{"compound": "V2PtNiSi2", "space_group": "R3m", "method": "SCAN", "density of states within about 0.2 eV of the Fermi level [states/eV per atom]": 0.495, "spin polarisation near the Fermi level [%]": 96.59, "largest spin moment on one atom [μB]": 1.671}
{"compound": "B2 PdIn", "method": "rSCAN", "density of states within about 0.2 eV of the Fermi level [states/eV per atom]": 0.337, "mean Fermi velocity [10⁵ m/s]": 10.74}
{"compound": "rhombohedral Zr5CN4", "space_group": "R-3m", "system": "4 GPa", "method": "DFT (LDA)", "density of states within about 0.2 eV of the Fermi level [states/eV per atom]": 0.317}
{"compound": "hexagonal ordered Ta0.5Nb0.5C", "space_group": "P-6m2", "system": "in the unit cell of TaNbN2", "method": "RPBE", "density of states within about 0.2 eV of the Fermi level [states/eV per atom]": 0.718, "mean Fermi velocity [10⁵ m/s]": 3.966}
{"compound": "PtCu3", "space_group": "C2/m", "system": "-2.25% biaxial strain in the (100) plane, other dimensions held", "method": "DFT-PBEsol", "density of states within about 0.2 eV of the Fermi level [states/eV per atom]": 0.368, "mean Fermi velocity [10⁵ m/s]": 6.581, "energy relative to the unstrained cell [meV/atom]": 20.39, "mean in-plane stress, positive in tension [GPa]": -11.98}
{"compound": "CuAuGe2", "space_group": "Pmn21", "system": "on the lattice of IrAuGe2", "method": "DFT-PBE", "density of states within about 0.2 eV of the Fermi level [states/eV per atom]": 0.395}
{"compound": "L10 VIr", "system": "(001) plane strained biaxially by +1.5%", "method": "DFT-PBEsol", "density of states within about 0.2 eV of the Fermi level [states/eV per atom]": 1.099, "mean Fermi velocity [10⁵ m/s]": 4.230, "mean in-plane stress, positive in tension [GPa]": 6.302}
{"compound": "PtPdSi2", "space_group": "P21/m", "system": "-0.5% uniaxial strain along [100]", "method": "PW91", "density of states within about 0.2 eV of the Fermi level [states/eV per atom]": 0.236}
{"compound": "tetragonal ZnGa2", "space_group": "P4/mmm", "method": "DFT-PBE", "density of states within about 0.2 eV of the Fermi level [states/eV per atom]": 0.330, "mean Fermi velocity [10⁵ m/s]": 11.42}
{"compound": "cubic double perovskite Sr2CrReO6", "system": "+2.4% biaxial strain in (110), no Poisson relaxation", "method": "DFT-PBE", "remark": "doubtful", "density of states within about 0.2 eV of the Fermi level [states/eV per atom]": 0.578}
{"compound": "TaWS3Se", "space_group": "P3m1", "system": "+0.5% biaxial strain in the (0001) plane", "method": "PBE+D3(BJ)", "density of states within about 0.2 eV of the Fermi level [states/eV per atom]": 0.408, "energy relative to the unstrained cell [meV/atom]": 0.724, "mean in-plane stress, positive in tension [GPa]": 1.323}
{"compound": "orthorhombic Cu2GeSe3", "space_group": "Imm2", "method": "DFT (LDA)", "density of states within about 0.2 eV of the Fermi level [states/eV per atom]": 0.163}
{"compound": "tetragonal Li2VTe2", "space_group": "P-4m2", "method": "DFT-PBE", "density of states within about 0.2 eV of the Fermi level [states/eV per atom]": 0.493, "spin polarisation near the Fermi level [%]": 99.99, "largest spin moment on one atom [μB]": 2.451}
{"compound": "rhombohedral Hf2TiNbN4", "space_group": "R3m", "system": "(0001) plane strained biaxially by +2%", "method": "DFT-r2SCAN", "density of states within about 0.2 eV of the Fermi level [states/eV per atom]": 0.392, "mean in-plane stress, positive in tension [GPa]": 8.072}
{"compound": "hexagonal CdGeBi4P2", "space_group": "P-6m2", "system": "3 GPa", "method": "DFT-r2SCAN", "remark": "doubtful", "density of states within about 0.2 eV of the Fermi level [states/eV per atom]": 0.379}
{"compound": "monoclinic Tl2Ga2SbBi3", "space_group": "Pm", "method": "optB88-vdW", "remark": "doubtful: it relaxed to a cell whose proportions differ from the given one's by over 8%", "density of states within about 0.2 eV of the Fermi level [states/eV per atom]": 0.456}
{"compound": "CoPtCu2", "space_group": "P4mm", "method": "DFT-PBE", "density of states within about 0.2 eV of the Fermi level [states/eV per atom]": 0.655, "mean Fermi velocity [10⁵ m/s]": 3.659, "spin polarisation near the Fermi level [%]": -40.48, "largest spin moment on one atom [μB]": 1.706}
{"compound": "Zn2PbAs", "space_group": "Pm", "method": "revPBE", "density of states within about 0.2 eV of the Fermi level [states/eV per atom]": 0.408, "mean Fermi velocity [10⁵ m/s]": 8.170}
{"compound": "rutile VO2", "space_group": "P42/mnm", "system": "uniaxial ε_[100] = +2%, ε⊥ = 0", "method": "DFT-PBEsol", "density of states within about 0.2 eV of the Fermi level [states/eV per atom]": 0.519, "spin polarisation near the Fermi level [%]": 84.27, "largest spin moment on one atom [μB]": 0.808, "energy relative to the unstrained cell [meV/atom]": 3.814, "uniaxial stress, positive in tension [GPa]": 6.392}
{"compound": "GaAl2", "space_group": "C2/c", "system": "at 16 GPa", "method": "RPBE", "density of states within about 0.2 eV of the Fermi level [states/eV per atom]": 0.347}
{"compound": "AlB2-type YSi2", "method": "rSCAN", "density of states within about 0.2 eV of the Fermi level [states/eV per atom]": 0.570, "mean Fermi velocity [10⁵ m/s]": 7.233}
{"compound": "tetragonal Mn2ZnAl", "space_group": "P4/mmm", "method": "DFT-PBE", "density of states within about 0.2 eV of the Fermi level [states/eV per atom]": 0.681, "mean Fermi velocity [10⁵ m/s]": 3.812, "spin polarisation near the Fermi level [%]": -46.00, "largest spin moment on one atom [μB]": 2.462}
{"compound": "HfTiSe3Te", "system": "freestanding sheet, in the unit cell of HfZrSe3Te", "method": "DFT-PBEsol", "remark": "doubtful", "density of states within about 0.2 eV of the Fermi level [states/eV per atom]": 0.187}
{"compound": "Cu2AsCl", "space_group": "P3m1", "system": "-1% biaxial strain in the (0001) plane", "method": "DFT-PBE", "density of states within about 0.2 eV of the Fermi level [states/eV per atom]": 0.370, "mean Fermi velocity [10⁵ m/s]": 4.946}